Computed values

The etch step (*N)3Si(NH2) + HF(g) → (*N)2SiF(NH2) + *NH (HF breaking the Si-N back bond, with a neighbouring group of the surface as the proton's relay) on amorphous Si₃N₄ functionalized with NH₂ (4.3/nm²) and NH (4.3/nm²) (scission of the 1.77 Å bond at the Si with starting Si-N bonds of 1.72, 1.75, 1.77 and 1.77 Å, in-plane cell area 1.16 nm²) was studied in HSE06-D3(BJ)//r²SCAN+rVV10 (remark: one patch of a glass that a learned potential made; one site of one small amorphous model; the surface is metastable, as it has a lower form), where its calculated gap of the thin slab with its surface states (before the step) equals 4.34 eV, its highest occupied level of the slab (before the step, relative to vacuum) equals -5.17 eV and its lowest unoccupied level of the slab (before the step, relative to vacuum) equals -0.83 eV.
gaseous MoF5(hmds) (hmds: bis(trimethylsilyl)amido) was studied in PBE0-D3(BJ), where its shortest Mo-F distance (centre to ligand) equals 1.846 Å, its longest Mo-F distance (centre to ligand) equals 1.873 Å, its Mo-N distance (centre to ligand) equals 1.880 Å, its intrinsic atomic orbital charge on the central Mo equals 2.19 e and its Bader charge on the central Mo equals 3.12 e.
Within ωB97M-V/SMD//B3LYP-D4, aqueous-phase scission of the silicon–oxygen bond in Si(OH)₃-OSiH₃ (a molecular model for SiO₂) by HCl (3 extra explicit H2O, [preassociated etchant] = 1 M, associative mechanism) (remark: this method missed its lab check) is found to have an electronic energy of the reactant complex relative to the separated reactants of -49.0 kJ/mol, an electronic energy of the first transition state relative to the separated reactants (Si-Cl forms and 2 H transfers) of 20.0 kJ/mol, an electronic energy of the second transition state relative to the separated reactants (Si-O breaks) of 23.4 kJ/mol and an electronic energy of the product complex relative to the separated reactants of 0.6 kJ/mol.
Within DFT (LDA), o-ZrO₂ (Pca21) with Ge on 12.5% of cation sites in a clustered arrangement (σ = 0, Zr₂₈Ge₄O₆₄ simulation cell, monodomain, direction 1 = longest axis, direction 3 = +P defined from the fluorite structure) (remark: not checked against measurements) is found to have a piezoelectric constant e33 of -2.12 C/m², a piezoelectric constant e31 of -1.26 C/m², a piezoelectric constant e32 of -1.86 C/m², a piezoelectric constant e15 of -0.25 C/m² and a piezoelectric constant e24 of 0.78 C/m².
Within rev-vdW-DF2//r²SCAN+rVV10, the etch step *RuOF + *F → RuOF2(g) (the Ru is an adatom, and takes F from the terrace) on Ru(0001) with 1.0 F/nm² on the terrace (cell area 1.01 nm²) (remark: not checked against measurements; its electronic state is in doubt; the open-shell product is less sure) is found to have an overall barrier (largest rise from any state to a later one, desorption included) of 4.52 eV.
CC(O)O(ads) → CO₂(ads) + C(ads) on Mo(110) was studied in harmonic transition-state theory on r²SCAN+rVV10//rev-vdW-DF2 (remark: the same calculation in rev-vdW-DF2 missed its lab check on barriers), where its log10 of the forward rate constant in s⁻¹ (200 °C) equals 1.8, its log10 of the forward rate constant in s⁻¹ (300 °C) equals 4.0, its log10 of the forward rate constant in s⁻¹ (400 °C) equals 5.5 and its log10 of the backward rate constant in s⁻¹ (300 °C, per site at unit coverages) equals -1.2.
the reaction cyclo[C(CH2CH3)CH2CH2CH2CH2]* → cyclo[C(CH2CH3)CH2CH2CH2CH]* + H* on Rh(111) was studied in rev-vdW-DF2 (remark: this method missed its lab check), where its activation barrier from the adsorbed reactant equals 0.21 eV.
a single gas-phase pair of neutral Rb atoms (lowest-energy electronic state found) was studied in scalar-relativistic r²SCAN, where its highest occupied orbital energy (0.3 Å apart) equals -1.87 eV, its highest occupied orbital energy (0.35 Å apart) equals -3.96 eV, its highest occupied orbital energy (0.4 Å apart) equals -4.44 eV, its highest occupied orbital energy (0.45 Å apart) equals -4.06 eV, its highest occupied orbital energy (0.5 Å apart) equals -3.28 eV and its highest occupied orbital energy (0.6 Å apart) equals -4.34 eV.
Within r²SCAN+rVV10//rev-vdW-DF2, SiH₂OC(CH₃)(CHC(CH₃)(O)) adsorbed at the PtSi(011) facet terminated by silicon atoms (cell edges ordered b < a < c) (remark: the same calculation in rev-vdW-DF2 missed its lab check; some starts fell apart, so it may be short-lived) is found to have a formation energy (against CH4(g), H2O(g), SiH4(g) and H2(g)) of 2.66 eV.
Within transition-state theory on r²SCAN+rVV10 (no better than guessing on published processes), the initial uptake of (cyclopentadienyl)tris(dimethylamido)hafnium after the inhibitor C6H6 (100 Pa; a layer with a one-molecule gap in each cell wherever it stays) on pristine Ru(0001) compared to a-HfO₂ with a surface OH density of 6.7 per nm² (p_precursor = 10 Pa) (remark: this method missed its lab check on sticking probabilities; first steps on ideal surfaces, not a film's selectivity; one patch of a glass that a learned potential made; this approach missed its lab check on selectivity; uptake on Ru(0001) is rough) is found to have a log10 of the uptake rate on Ru(0001) over that on HfO2 (150 °C) of -0.1 and a log10 of the uptake rate on Ru(0001) over that on HfO2 (250 °C) of -1.6.
the gas-phase reaction ZnCl(OH) → ZnCl + OH was studied in r²SCAN-D4//PBE0-D3(BJ) (remark: not checked against measurements), where its bond dissociation enthalpy at 298 K equals 394.2 kJ/mol.
Within r²SCAN+rVV10, the reaction Si-H + H2 → Si-H + H2 of one molecule with one Si-H bond in amorphous SiN:H network in which H makes up 20% of the atoms (Si₄₄N₆₂H₂₆ cell) (at one 1.48 Å bond picked for a low transition state, with the attacked Si bonded to 1 H and 3 N, and the leaving H to 1 Si, in the product) (remark: the glass is a bond-switching model) is found to have a Bader charge of the attacked Si of 3.00 e and a Bader charge of the molecule's attacking H of -0.68 e.